Calculated properties

When MoCl5 adsorbed on bare β-Mo2N(001) (1.44 nm² surface unit cell) is calculated with r2SCAN+rVV10 (remark: r2SCAN+rVV10's magnetism here may be an artefact; the slab has a lower form), the closest approach of the molecule's Cl to any surface Mo atom is 2.42 Å, the maximum Mo-Cl bond elongation upon adsorption is 9 % and the net Bader charge on the adsorbed molecule is -1.52 e.